First-principles data

Crystal; Space group; System; Method; Remark; Lowest resonant phonon-scattering frequency, sharp or broad, from the scattering phase shifts [THz]
Si-I; -; Zn at a substitutional site (Zn_{Si}), charge state 0, 2 unpaired spins; HSE06 (partly with r²SCAN force constants) + T-matrix; "not checked against measurements; leaves out scattering by the defect's spin or reorientation; rough, as its electronic state depends on the k-points"; 2.7
alpha-Ga₂O₃; R3̄c; Al interstitial (Alᵢ), in the q = +3 charge state; PBEsol (partly with r²SCAN force constants) + T-matrix; "not checked against measurements; the defect's scattering is probably a little low; a charged defect's resonance can depend on the cell's size"; 3.1
diamond (C); -; Sb at a substitutional site (Sb_{C}), electrically neutral, paramagnetic with 1 unpaired e⁻; PBEsol (partly with r²SCAN force constants) + T-matrix; "not checked against measurements; leaves out scattering by the defect's spin or reorientation; rough, as its electronic state depends on the k-points; the force constants are rough; sensitive to a small gap between the defect's levels"; 5.8
zinc-blende BP; F-43m; Ta on B's site, charge +2, Ta relaxed off the site; HSE06 (partly with r²SCAN force constants) + T-matrix; "not checked against measurements; from a small supercell, whose images affect the defect strongly"; 3.1
zinc-blende AlAs; F-43m; B on As's site, charge -2; HSE06 (partly with r²SCAN force constants) + T-matrix; "not checked against measurements; the defect's scattering is probably a little low; a charged defect's resonance can depend on the cell's size"; 4.5
bixbyite In2O3; Ia-3; Ru on In's site, S6-symmetric In site, charge +2, 3 unpaired electrons; HSE06 (partly with r²SCAN force constants) + T-matrix; "not checked against measurements; the defect's scattering is probably a little low; a charged defect's resonance can depend on the cell's size; leaves out scattering by the defect's spin or reorientation; the change in the bonds probably reaches beyond the atoms calculated"; 3.2
3C-SiC; F4̄3m; substitutional Y impurity at the Si site (Y_{Si}), electrically neutral, paramagnetic with 1 unpaired e⁻; HSE06 (partly with r²SCAN force constants) + T-matrix; "not checked against measurements; leaves out scattering by the defect's spin or reorientation; from a small supercell, whose images affect the defect strongly"; 3.5
ZnInGaO₄; R3m; substitutional Fe impurity at the Zn site (Fe_{Zn}), modeled as ordered, net defect charge +1 e, N↑ − N↓ = 5; PBEsol (partly with r²SCAN force constants) + T-matrix; "not checked against measurements; the defect's scattering is probably a little low; a charged defect's resonance can depend on the cell's size; leaves out scattering by the defect's spin or reorientation; the real, disordered material conducts heat much less well"; 4.6